Computed values

crystal; case; method; remark; result
solid W(C3H6N2)(CO)5 (C3H6N2 has SMILES [C-]1=[NH+]CCN1); molecular solid crystallizing in P1̄, primitive cell containing 2 formula units; rev-vdW-DF2; "this method missed its lab check on differences between like compounds; melting and decomposition are ignored; this method overstates metal-organics' vapor pressures, on average over tenfold; a very soft mode may overstate the entropy and pressure; this functional's sublimation energies depend on the pseudopotentials"; "decadic logarithm of the saturation pressure p_sat in Pa at 25 °C -2.6; decadic logarithm of the saturation pressure p_sat in Pa at 75 °C 0.2; decadic logarithm of the saturation pressure p_sat in Pa at 125 °C 2.4; decadic logarithm of the saturation pressure p_sat in Pa at 175 °C 4.0; equilibrium sublimation temperature at p = 1 Torr 392 K"
beta-trisilicon tetranitride; Os_Si defect, total spin moment of 1 μB in the -3 charge state and 2 μB in the -4 charge state; r2SCAN; "one charge is never the lowest (negative U); the spin is unsure; an unsure charge correction; such values missed their lab check"; emission FWHM at 0 K for hole capture in charge state -4 0.53 eV